1. dimerized Si$_{0.5}$Ge$_{0.5}$(100) (2×1) precovered with one H per dimer atom and loaded with an additional 2.4 HCl per nm², recoil ejection of GeH2 from the surface, center-of-mass impulse on GeH$_2$ along the outward normal, with its Ge atom 3.18 Å below the highest atom and 2 Ge-Si bonds to the substrate, cell area 1.22 nm², T = 0 K: r2SCAN (remark: Bader's method divides the host's own bonds unreliably) atoms-in-molecules (AIM) charge on the kicked Ge before the impulse 0.35 e, mean Bader charge on the bonded Si neighbors before the kick 0.18 e